## β-gallia in C2/m, Ga(i), defect charge +3, Ga site with CN = 6, host d(Ga–O) = 1.94–2.08 Å
r2SCAN meta-GGA results
net atomic charge from Bader analysis for one Ga atom 1.4 Å from the center of the defect: 1.85 e
net atomic charge from Bader analysis for one Ga atom 1.5 Å from the center of the defect: 1.83 e
O Bader charge averaged over 2 atoms located 2.0 Å from the center of the defect: -1.28 e
net atomic charge from Bader analysis for one O atom 2.1 Å from the center of the defect: -1.31 e
O Bader charge averaged over 3 atoms located 2.2 Å from the center of the defect: -1.28 e
O Bader charge averaged over 2 atoms located 3.4 Å from the center of the defect: -1.31 e

## isolated Ru adatom on Cu(100) whose top layer contains Ge at a fraction of 1/4
transition-state theory on r²SCAN+rVV10 results
remark: not checked against measurements; the adatom is metastable, as it's lower once it enters or rearranges the surface; functionals disagree on its spin; the added element's arrangement is assumed; the prefactor is assumed, and may be tenfold off
exchange rate per path with a surface atom at 25 °C: 1.1e+08 s⁻¹
exchange rate per path with a surface atom at 100 °C: 9.2e+08 s⁻¹
exchange rate per path with a surface atom at 250 °C: 1e+10 s⁻¹
exchange rate per path with a surface atom at 400 °C: 3.8e+10 s⁻¹

## amorphous HfO2 with 6.7 OH per nm², reaction [C4H9S]* + MoO2Cl2 → Cl* + [C4H9S]MoO2Cl at a full inhibitor layer of butanethiol (bound by BuSH + OH* → C4H9S* + H2O; 3.3 per nm²), 1.19 nm² cell
rev-vdW-DF2//r²SCAN+rVV10 results
remark: not checked against measurements; in the adsorbed product the ligand only bridges to the surface; one patch of a glass that a learned potential made
adsorbed-product state energy with respect to the isolated reactants: -0.50 eV

## gaseous SiF2Br2, name: dibromodifluorosilane
PBE0-D3(BJ)//ωB97X-D3(BJ) results
ionization energy without geometry relaxation: 11.08 eV
adiabatic ionization energy: 10.76 eV

## strained Si(001)-2x1:Cl (−1.5% in-plane, negative for compression), reaction GeH4(g) + Cl* → H* + GeH3Cl(g) (exchange with a surface group; the two bonds swap partners) at a surface Si atom, surface supercell of 2.29 nm²
ωB97M-V//r²SCAN+rVV10 with a CCSD(T) cluster correction results
remark: not checked against measurements; includes a rearrangement after desorption
effective energy barrier including the desorption step (largest climb from any state to any later state): 1.85 eV

## threefold-coordinated Si atom bonded to two Si and one O, close to the interface of HfO2/SiO2 on Si(001), 0.6 Å into the Si from interface 1, the upper (001) face of Si against SiO2, total charge 0, reaction: Si• + H2O → Si-OH + H
r²SCAN+rVV10 results
remark: one path at one site in one model; the released atom ends up bonded, not free; an end point may not be fully relaxed; not checked against measurements
forward energy barrier: 1.99 eV
E_a,rev: 0.65 eV
reaction energy (negative = exothermic): 1.33 eV

## low-density non-crystalline InGaZnO4 (mass density 5.53 g/cm³), Ga atom (bonded to 5 O; 3.24 Å from the defect) at interstitial H (charge -1; as a hydroxyl; nearest metals In at 2.5 Å, In at 2.7 Å, Ga at 2.9 Å, In at 3.0 Å and Ga at 3.0 Å)
r2SCAN meta-GGA results
remark: not checked against measurements; a learned potential made the glass; it may ionize in a larger cell; metals trap two of the electrons, and in HSE06 such forms are almost never as stable as charge +1; without the cell's charged background, about 0.2 eV higher per unit of positive charge; with the core hole its sign may differ
ΔE_B(Ga 1s, initial state) with respect to the pristine-film Ga average: -0.33 eV
initial-state chemical shift of the Ga 1s XPS binding energy from the same atom's defect-free value: 0.13 eV

## gas-phase reaction WOI2 → WOI + I
optB88-vdW//PBE0-D3(BJ) results
remark: not checked against measurements
enthalpy of reaction at 298 K: 324.7 kJ/mol

## electron-induced heterolytic cleavage RuOI2 → RuI2⁺ + O⁻ in the gas phase
B2GP-PLYP-D3(BJ)//ωB97X-D3(BJ) results
remark: not checked against measurements; a ground state's spin is unsure
thermochemical threshold E_th(0 K): 12.25 eV

## amorphous hydrogenated silicon carbonitride (a-SiCN:H) containing 39 at.% hydrogen (Si36N22C28H54 model), one Ar atom, lowest-energy interstitial site of one cell, centre 2.86 Å from the nearest pristine host atom, shortest contact with the host Ar···H 2.88 Å
r²SCAN on r²SCAN+rVV10 geometries results
remark: not checked against measurements; the glass is a bond-switching model
E_sol (vs. free gas, < 0 if bound): -0.07 eV

## NiSi2 in Fm-3m, free-standing 0.93 nm thick (111) film, 9 atomic layers, both faces Si-terminated and cut 0.78 Å above the next Ni layer, 300 K, current along [1-21]
r2SCAN meta-GGA results
remark: not checked against measurements
Sharvin conductance per width G_Sh/W at a Fermi-level offset of -0.2 eV: 5.29 G₀/nm
Sharvin conductance per width G_Sh/W at a Fermi-level offset of -0.1 eV: 5.46 G₀/nm
Sharvin conductance per width G_Sh/W at a Fermi-level offset of +0.1 eV: 8.04 G₀/nm
Sharvin conductance per width G_Sh/W at a Fermi-level offset of +0.2 eV: 9.16 G₀/nm

## MoSi2 (moly disilicide) in I4/mmm, Ru(Si), chemical potentials bounded by the elemental phases or spontaneous vacancy formation, competing compounds not considered
RPBE on r²SCAN geometries results
remark: not checked against measurements; may not be converged with the cell's size
dissolution energy of Ru from bulk Ru (Mo-rich): 2.53 eV
dissolution energy of Ru from bulk Ru (Si-rich): 3.22 eV

## Al substituted on the Si site in the B20 CoSi(001)/O-terminated low-quartz SiO2(0001) coincidence interface, areal solute density 1/1.54 nm⁻², commensurate 8:7 surface cells, θ = 0°, ε(SiO2) = 2.9%, 1.8%
r2SCAN meta-GGA results
remark: not checked against measurements; an idealized interface, with no sites tried inside the SiO2; the partner has distorted; the host has moments that may be an artifact; the interface was relaxed in a higher electronic state
E_seg,min (from a substitutional site in bulk CoSi, negative if bound): -1.03 eV

## α-aluminium oxide in R-3c, nearest-neighbor Mg(Al)–H(i) pair, charge -1, spin 1/2, about C3 symmetry, nucleus: Mg with 1 H at 1.90 Å and 6 O at 1.99 to 2.07 Å, part of the defect, 1.9 Å from the atom with the most spin
DD-PBE0 on HSE06 geometries results
remark: this charge is never the stable one; the isotropic part lacks core polarization
A_iso(²⁵Mg): 2.03 MHz
²⁵Mg axial hyperfine parameter b (A∥ = a + 2b): -1.03 MHz

## SiHOC(CH3)(CHC(CH3)(O)) adsorbate on the Si-terminated IrSi(011) slab (bulk lattice constants b < a < c)
r²SCAN+rVV10//rev-vdW-DF2 results
remark: the same calculation in rev-vdW-DF2 missed its lab check
formation energy relative to CH4(g), H2O(g), SiH4(g) and H2(g): 1.94 eV

## methylated a-SiO2 slab modeling SiOCH, bearing 2.8 Si-CH3 groups and 1.4 OH groups per nm², H2 adsorbed on a full inhibitor layer of hexamethyldisilazane (bound by SiMe3(NHSiMe3) + H* → SiC3H9* + SiC3H11N; 0.7 per nm²), at a gas pressure of 10 Pa, in a 1.45 nm² simulation cell
transition-state theory on ωB97M-V//r²SCAN+rVV10 results
remark: r2SCAN+rVV10 missed its lab check on layers' densities and losses; one patch of a glass that a learned potential made; the slab may have a lower form
log10 θ_mol,eq (fractional, non-reactive) at 250 °C: -7.7

## amorphous InGaZnO_x (In/Ga/Zn molar ratio 3/1/1), In atom (neighbours O at 2.10, 2.18, 2.18, 2.22, 2.25 and 2.34 Å; nearest metal Zn at 2.98 Å; 3.66 Å from the defect) at interstitial H (charge 0; as H on metal; nearest metals Zn at 1.7 Å, In at 1.9 Å, In at 3.4 Å, In at 3.5 Å and Zn at 3.6 Å)
HSE06 on r²SCAN geometries results
remark: a learned potential made the glass; the structure isn't a minimum in HSE06; this form is never the stable one in HSE06
N_s↑ − N_s↓ in the atom's PAW sphere: -0.002 electrons
atomic p spin population (PAW sphere): -0.002 electrons
l = 2 spin population in the atom's PAW augmentation sphere: 0.001 electrons

## amorphous In-Zn oxide (In:Zn = 1:3), O atom (bonded to 5 Zn; to 4 Zn without the defect; 2.61 Å from the defect) at interstitial H (charge -1; as H on metal; nearest metals Zn at 1.7 Å, Zn at 1.8 Å, Zn at 2.5 Å, Zn at 2.6 Å and Zn at 3.0 Å)
HSE06 on r²SCAN geometries results
remark: such values missed their lab check; a learned potential made the glass; usually not the lowest form at this charge; includes a lasting rearrangement of the glass
C_Q(¹⁷O): 0.69 MHz

## gas-phase dissociative electron attachment e⁻ + Al(iPr)2 → Al(iPr) + iPr⁻
PBE0-D3(BJ)//ωB97X-D3(BJ) results
remark: not checked against measurements
thermochemical threshold E_th(0 K): 1.91 eV

## the gas-phase dissociation dmap⁻ → (CH3)2NCH2C(O)CH3 + H⁻, parent molecule: 1-dimethylamino-2-propoxyl radical
ωB97M-V//ωB97X-D3(BJ) results
remark: not checked against measurements
0 K dissociation energy: 1.64 eV

## Mo(NtBu)2(NMe2)2 adsorbed on 4H-SiC(0001), with one OH on each top Si atom, coverage 0.56 per nm², intact
r²SCAN+rVV10 results
remark: an idealized termination
deformation energy of the surface: 0.24 eV
adsorbate strain energy (distortion/interaction analysis): 0.29 eV
interaction energy of the deformed adsorbate and surface: -1.41 eV
non-local van der Waals contribution to the adsorption energy: -0.77 eV

## Pca2₁ Hf0.5Zr0.5O2 with 12.5% Te on the cation sites, zero stress, one Hf14Zr14Te4O64 SQS supercell, best unconstrained minimum-energy path found for switching 32 f.u.
r²SCAN+rVV10 results
remark: not checked against measurements
polarization switching barrier: 59.2 meV per formula unit

## Si vacancy on the Hf/Si-terminated (110) surface of FeB-type HfSi, ideal truncation of the bulk crystal
r2SCAN meta-GGA results
remark: not checked against measurements; a lower path may exist; uses lower magnetic states in which it wasn't relaxed; another, rearranged cut of this plane is lower; this ideal face wouldn't be stable in equilibrium
harmonic TST attempt frequency for the hop across [001]: 140 THz
abs(ν‡), imaginary mode at the transition state, across [001]: 2.1 THz

## oxygen interstitial (O_i) in a-In-Ga-Zn-O with In:Ga:Zn = 2:1:3, at a site where it rests at charge 0 as a peroxide ion, with O bonded to In at 2.16 Å, In at 2.25 Å, In at 2.29 Å, and O bonded to Zn at 2.07 Å, Zn at 2.10 Å, Fermi level at the conduction band minimum, against ½O2
HISS results
remark: a learned potential made the glass; not checked against measurements, and a related check on crystals missed; one site in one model; includes a lasting rearrangement of the glass
E^f (q = -2): -1.42 eV

## excess fluorine atom in a-Ti35Al15N50, in one cell, at the most stable site, with nearby atoms Al 1.84, Ti 2.15, Ti 2.35, Ti 2.47 Å away
r2SCAN meta-GGA results
remark: a learned potential made the glass
lowest of the three local vibrational mode (LVM) frequencies of F in the frozen host: 217 1/cm
F vibrational frequency (host atoms fixed, middle of three modes): 352 1/cm
highest of the three normal-mode frequencies of fluorine in a rigid host: 425 1/cm

## β-trisilicon tetranitride, Ba(Si), best-case growth conditions for incorporation, μ_Ba = -2.52 eV and μ_Si = -1.6 eV with the elemental standard states as zero
r²SCAN with HSE06 band edges + a polaron self-interaction correction results
remark: not converged with the cell's size; not checked against measurements
defect formation energy at the valence band maximum (q = -1): 10.02 eV

## gas-phase reaction IrCl(CO)3 → Ir(CO)3 + Cl
a collision-limit estimate on r²SCAN-D4//PBE0-D3(BJ) with Lindemann falloff results
remark: not checked against measurements
log10 of an upper bound on the rate constant in s⁻¹ at 300 °C, in 100 Pa of N2: -17.3

## Ir (iridium) in Fm-3m, randomly located hydrogen interstitial defects (H_i), c = 5.8/100 per lattice site, no phonons, direction-averaged
PBEsol + Kubo-Greenwood results
remark: not checked against measurements; the extrapolation to zero broadening is over 20% unsure; spin-orbit coupling, which is left out, would probably raise it
residual electrical resistivity: 1.3 μΩ-cm
residual electrical resistivity normalized by defect concentration: 0.23 μΩ cm per % of sites

## wurtzite gallium(III) nitride, nearest-neighbor Si(Ga)–V(N) pair, spin magnetic moments of 0 and 1 μB in charge states +2 and +1, respectively
HISS results
remark: the pair isn't bound at some charges
configuration coordinate displacement ΔQ for the +2/+1 transition: 2.60 amu^½ Å
largest atomic displacement between the +2 and +1 charge states: 0.15 Å

## gas-phase dissociative electron attachment e⁻ + SnMe(SiH3) → Sn(SiH3)⁻ + CH3
B2GP-PLYP-D3(BJ)//ωB97X-D3(BJ) results
remark: not checked against measurements
thermochemical threshold E_th(0 K): 0.76 eV

## surface-bound SiF2I2 on silicon-terminated Mo5Si3(110)
rev-vdW-DF2 results
remark: this method missed its lab check
adsorption energy ΔE_ads (exothermic negative): -0.58 eV
formation energy relative to HF(g), SiH4(g), HI(g) and H2(g): -4.34 eV

## amorphous In-Zn-O with In:Zn = 1:1, In atom (neighbours O at 2.04, 2.09, 2.31 and 2.37 Å; H at 1.70 Å; nearest metal Zn at 3.14 Å; 1.7 Å from the defect) at an O vacancy holding one H (charge -1; as H on metal; the missing O was bonded to 4 In; nearest metals In at 1.9 Å, In at 2.1 Å, In at 2.3 Å, In at 2.6 Å and Zn at 3.1 Å)
LAK on r²SCAN geometries results
remark: such values missed their lab check, which had only other elements; a learned potential made the glass; it may ionize in a larger cell; metals trap two of the electrons, and in HSE06 such forms are almost never as stable as charge +1
¹¹⁵In C_Q: -490 MHz
EFG asymmetry parameter η: 0.32